{"compound": "monoclinic HfO2", "space_group": "P21/c", "system": "Si on Hf's site next to a vacancy of O, on the O site with 3 Hf neighbours at a mean 2.08 Å, net spin 0 μB at charge +2 and 1 μB at charge +1", "method": "DFT-HSE06", "remark": "one charge is never the lowest (negative U); the host also self-traps holes; such values missed their lab check", "emission width at 0 K (hole capture at charge +1) [eV]": 0.50}
{"compound": "wurtzite GaN", "space_group": "P6₃mc", "system": "Li–Zn complex (Li(Ga)–Zn(Ga)), M_tot = 2 μ_B at q = -1, M_tot = 1 μ_B at q = -2", "method": "DFT-r2SCAN", "remark": "the pair isn't bound at some charges; such values missed their lab check", "emission width at 0 K (electron capture at charge -1) [eV]": 0.31, "emission width at 0 K (hole capture at charge -2) [eV]": 0.28}
{"compound": "sinoite (Si₂N₂O)", "system": "Sb atom occupying a Si lattice site, M_tot = 1 μ_B at q = 0, M_tot = 0 μ_B at q = -1", "method": "DFT-r2SCAN", "remark": "such values missed their lab check", "emission width at 0 K (electron capture at charge 0) [eV]": 0.56, "emission width at 0 K (hole capture at charge -1) [eV]": 0.55}
{"compound": "bixbyite In₂O₃", "system": "Hg atom occupying an In lattice site, at the In site with 6 O neighbors (average distance 2.19 Å), spin moment 0 μB in the +1 charge state and 1 μB in the 0 charge state", "method": "DD-r2SCAN", "remark": "a lower electronic state was found; such values missed their lab check", "emission width at 0 K (electron capture at charge +1) [eV]": 0.56}
{"compound": "4H-SiC", "system": "Mg–P complex (Mg(Si)–P(C)), on the quasi-cubic site of C and the quasi-cubic site of Si, net spin 1 μB at charge 0 and 0 μB at charge -1", "method": "DFT-HSE06", "remark": "such values missed their lab check", "emission width at 0 K (electron capture at charge 0) [eV]": 0.41, "emission width at 0 K (hole capture at charge -1) [eV]": 0.34}
{"compound": "tetragonal SrTiO₃", "space_group": "I4/mcm", "system": "Cu atom occupying a Ti lattice site, M_tot = 0 μ_B at q = +1, M_tot = 1 μ_B at q = 0", "method": "HISS", "remark": "a lower electronic state was found; depends on the cell's size; may include a distortion of the host itself; such values missed their lab check", "emission width at 0 K (electron capture at charge +1) [eV]": 0.62}
{"compound": "rhombohedral LaAlO₃", "system": "Ti atom occupying an Al lattice site, M_tot = 0 μ_B at q = +1, M_tot = 1 μ_B at q = 0", "method": "DFT-HSE06", "remark": "such values missed their lab check", "emission width at 0 K (hole capture at charge 0) [eV]": 0.55}
{"compound": "cubic GaAs", "system": "vacancy–H complex (V(As)–Hᵢ), M_tot = 0 μ_B at q = +2, M_tot = 1 μ_B at q = +1, metastable state at q = +1", "method": "DD-r2SCAN", "remark": "one charge is never the lowest (negative U); such values missed their lab check", "emission width at 0 K (electron capture at charge +2) [eV]": 0.09}
{"compound": "anatase TiO₂", "space_group": "I4₁/amd", "system": "Co atom occupying a Ti lattice site, M_tot = 1 μ_B at q = 0, M_tot = 2 μ_B at q = -1, metastable state at q = -1", "method": "DD-r2SCAN", "remark": "the same atoms are lower as another defect; a lower electronic state was found; such values missed their lab check", "emission width at 0 K (electron capture at charge 0) [eV]": 0.62}
{"compound": "2H-AlN", "system": "W atom occupying an Al lattice site, M_tot = 0 μ_B at q = +3, M_tot = 1 μ_B at q = +2", "method": "DFT-r2SCAN", "remark": "such values missed their lab check", "emission width at 0 K (electron capture at charge +3) [eV]": 0.51}
{"compound": "c-Si", "system": "Zn–C complex (Zn(Si)–Cᵢ), M_tot = 1 μ_B at q = +1, M_tot = 0 μ_B at q = 0", "method": "DFT-HSE06", "remark": "it has rearranged away from the named sites; the same atoms are lower as another defect; such values missed their lab check", "emission width at 0 K (electron capture at charge +1) [eV]": 0.12}
{"compound": "hafnon (HfSiO₄)", "system": "Cu atom occupying a Hf lattice site, M_tot = 2 μ_B at q = -1, M_tot = 1 μ_B at q = -2", "method": "DFT-r2SCAN", "remark": "such values missed their lab check", "emission width at 0 K (electron capture at charge -1) [eV]": 0.53}
{"compound": "HfZrO₄", "space_group": "Pc", "system": "S atom occupying an O lattice site, at an O site coordinated by 1 Hf and 2 Zr (mean distance 2.11 Å), magnetic moment 0 μB in charge state 0 and 1 μB in charge state -1, metastable configuration in charge state 0", "method": "DFT-HSE06", "remark": "the host also self-traps holes; such values missed their lab check", "emission width at 0 K (hole capture at charge -1) [eV]": 0.52}
{"compound": "ZnTe", "space_group": "F-43m", "system": "Ge on Zn's site, net spin 1 μB at charge +1 and 0 μB at charge 0", "method": "DFT-HSE06", "remark": "such values missed their lab check", "emission width at 0 K (electron capture at charge +1) [eV]": 0.16, "emission width at 0 K (hole capture at charge 0) [eV]": 0.14}
{"compound": "hexagonal La₂O₃", "space_group": "P3̄m1", "system": "Si atom occupying a La lattice site, M_tot = 1 μ_B at q = 0, M_tot = 0 μ_B at q = -1, metastable state at q = 0", "method": "DD-r2SCAN", "remark": "one charge is never the lowest (negative U); the host also self-traps holes; such values missed their lab check", "emission width at 0 K (hole capture at charge -1) [eV]": 0.55}
{"compound": "B4 ZnO", "system": "In–vacancy complex (In(Zn)–V(Zn)), M_tot = 2 μ_B at q = +1, M_tot = 1 μ_B at q = 0", "method": "HISS", "remark": "such values missed their lab check", "emission width at 0 K (electron capture at charge +1) [eV]": 0.48}